Calculated properties

Crystal; System; Functional; Remark; Isotropic B-11 hyperfine coupling of the atom with the most spin (charge state -1) [MHz]
SiO2 on Si0.75Ge0.25(001) strained to Si; Si dangling bond (backed by two Si and one Ge, a centre of the Pb family) with B in place of the Si near the interface, 0.9 Å into the Si0.75Ge0.25 from interface 1; HSE06; "one site in one model; this method missed its lab check"; 64.9